Calculated properties

## AlN(10-10) with all Al on-top sites singly occupied by NH2 and all N on-top sites by H, band of the antisymmetric Al-N stretch of NH bonded to three Al (one mode per cell) at the reacting site after the step N-H* + Hf(NEtMe)4 → N-Hf(NEtMe)3* + HNEtMe, 0.9 nm² per periodic cell
rev-vdW-DF2 results
remark: the product may have lower forms
mean bond length ⟨r⟩ of the stretching bonds: 1.891 Å